According to ωB97M-V/SMD//B3LYP-D4 with no outer waters, [Hf(C2H3O2)2(OH)4]2− in water (distorted pentagonal bipyramidal, singlet, ligand bound by 3 carboxyl O; ligand, in any protonation state: acetate) has a Hf IAO atomic charge of 1.63 e, a mean intrinsic atomic orbital charge per acetate ligand of -0.68 e, a mean IAO partial charge on the OH ligands of -0.57 e and an IAO charge on the most positive H of 0.378 e.
At the ωB97M-V/SMD//B3LYP-D4 with no outer waters level, aqueous [Hf(C4H4O5)(H2O)5]²⁺ (dodecahedral, singlet, ligand bound by 1 alcohol O and 2 carboxyl O, protonated at carboxyl O; ligand, in any protonation state: L-malate) shows a Hf IAO atomic charge of 1.77 e, an intrinsic atomic orbital charge on the L-malate ligand of -0.90 e, an average intrinsic atomic orbital (IAO) charge per coordinated water molecule of 0.23 e and an IAO charge on the most positive H of 0.451 e.